First-principles data

## diamond (carbon), substitutional aluminum, total magnetic moment 2 μB for q = +1 and 1 μB for q = 0
HISS results
ΔQ (+1/0): 0.45 amu^½ Å
largest shift in atomic position between the relaxed +1 and 0 charge states: 0.05 Å

## gallium nitride (GaN), arsenic substitutional on gallium, electrically neutral, 1x10^20 defects/cc
r²SCAN + T-matrix and Boltzmann transport results
remark: this method missed its lab check
κL (⊥ c, 300 K): 119 W/(m·K)
κL ∥ c at 300 K: 107 W/(m·K)

## amorphous In-Ga-Zn oxide (In:Ga:Zn = 4:2:3), Zn atom (neighbours O at 1.94, 2.06 and 2.08 Å; H at 1.63 Å; nearest metal In at 3.13 Å; 1.63 Å from the defect) at interstitial H (charge -1; as H on metal; nearest metals Zn at 1.6 Å, In at 1.9 Å, In at 2.4 Å, In at 3.1 Å and In at 3.2 Å)
r²SCAN ΔSCF results
remark: not checked against measurements; a learned potential made the glass; usually not the lowest form at this charge; includes a lasting rearrangement of the glass; without the cell's charged background, about 0.2 eV higher per unit of positive charge
Zn 2p BE shift vs. mean Zn BE of the defect-free film: 0.05 eV

## one adsorbed Rh atom on an Ir(111) substrate
r²SCAN+rVV10 results
nearest Ir neighbor distance in the transition-state geometry of the most favorable hop: 2.44 Å
adatom z coordinate at the saddle point of the easiest hop, with the clean surface's topmost atom at z = 0: 1.98 Å
atoms-in-molecules (AIM) charge at the saddle point of the minimum-barrier hop: 0.14 e
unsigned Hirshfeld spin moment of the adatom in the transition state for the easiest hop: 1.05 μ_B